First-principles data

anisotropic Eliashberg theory in PBEsol gives Ti₄CN₃ (space group Pm3̄m, No. 221) a superconducting temperature by anisotropic Eliashberg theory of 4.2 K.